First-principles data

1. vacuum-separated ZrO2 (100) slab containing 6 cation planes and constructed from the non-centrosymmetric orthorhombic structure (space group Pca2_1), clean 1×2 slab, polar direction c, 1 V_O and 2 substitutional Lu on Zr sites per 51 Å² cell, dopants in cation layer 1 (surface): r²SCAN+rVV10 (remark: not checked against measurements; the doped film is only metastable) average effective coordination number (ECN) of lutetium atoms 4.15, avg. bond length (Lu) 2.078 Å, mean Bader charge qB of lutetium 2.05 e, shortest Lu–Lu distance 3.77 Å, min. V_O–Lu spacing 2.34 Å, average change in bond vectors far from the dopants 0.01 Å